DFT results

[DFT (r2SCAN)] amorphous phase of In-Ga-Zn-O with 1:3:6 cation stoichiometry, Zn atom (bonded to 4 O; to 5 O without the defect; 3.28 Å from the defect) at interstitial H (charge +1; as a hydroxyl; nearest metals Ga at 2.4 Å, Zn at 2.6 Å, Zn at 2.6 Å, Ga at 2.8 Å and Zn at 3.1 Å) (remark: such values missed their lab check; a learned potential made the glass): C_Q(⁶⁷Zn) = 36.3 MHz, quadrupolar asymmetry parameter η_Q = 0.45